Computed values

[CCSD(T)//ωB97X-D3(BJ)] gas-phase electron-impact dissociative ionization e + FeCl2 → FeCl⁺ + Cl + 2e (remark: not checked against measurements): E_th (thermochemical, 0 K) = 12.69 eV
[r2SCAN-D4//ωB97X-D3(BJ)] gas-phase dissociative electron attachment e⁻ + Sn(OMe)4 → Sn(OMe)3⁻ + OCH3 (remark: not checked against measurements): E_th (thermochemical, 0 K) = -0.18 eV
[PBE0-D3(BJ)//ωB97X-D3(BJ)] gas-phase dissociative electron attachment e⁻ + Cu(acac)(CNMe) → Cu(acac) + CNMe⁻ (as loosely held pieces), CNMe: methyl isocyanide, acac: acetylacetonato (remark: not checked against measurements): E_th (thermochemical, 0 K) = 2.18 eV
[ωB97M-V//ωB97X-D3(BJ)] gas-phase dissociative electron attachment e⁻ + RhCp(OH2) → Rh(OH2) + Cp⁻ (remark: not checked against measurements; a ground state's spin is unsure): E_th (thermochemical, 0 K) = 1.50 eV
[r2SCAN-D4//ωB97X-D3(BJ)] dissociative attachment process e + MoH2 → H⁻ + MoH in the gas phase (remark: not checked against measurements): E_th (thermochemical, 0 K) = 1.69 eV
[r2SCAN-D4//ωB97X-D3(BJ)] the gas-phase ion-pair formation e⁻ + SbHMe2 → SbHMe⁺ + CH3⁻ + e⁻ (remark: not checked against measurements): E_th (thermochemical, 0 K) = 10.54 eV
[ωB97M-V//ωB97X-D3(BJ)] gas-phase dissociative electron attachment e⁻ + Ru(EtCp)Me(CO) → RuMe(CO) + EtCp⁻ (remark: not checked against measurements): E_th (thermochemical, 0 K) = 2.16 eV
[CCSD(T)//ωB97X-D3(BJ)] O-loss channel forming CrOCl⁻ in DEA to gaseous CrO2Cl (remark: not checked against measurements; a large triples correction; spin-contaminated): E_th (thermochemical, 0 K) = 2.98 eV
[r2SCAN-D4//ωB97X-D3(BJ)] the gas-phase ion-pair formation e⁻ + TeF → Te⁺ + F⁻ + e⁻ (remark: not checked against measurements): E_th (thermochemical, 0 K) = 9.26 eV
[r2SCAN-D4//ωB97X-D3(BJ)] gas-phase ion-pair formation e⁻ + HiPr-fmd → (CH3)2CHNCHNH⁻ + iPr⁺ + e⁻, parent molecule: N,N'-diisopropylformamidine (remark: not checked against measurements): E_th (thermochemical, 0 K) = 8.68 eV
[B2GP-PLYP-D3(BJ)//ωB97X-D3(BJ)] gas-phase ion-pair formation e⁻ + InMe3(NH3) → InMe3⁻ + NH3⁺ + e⁻ (remark: not checked against measurements): E_th (thermochemical, 0 K) = 10.48 eV
[r2SCAN-D4//ωB97X-D3(BJ)] gas-phase dissociative electron attachment e⁻ + LaEtCl2 → LaCl2 + C2H5⁻ (remark: not checked against measurements): E_th (thermochemical, 0 K) = 2.94 eV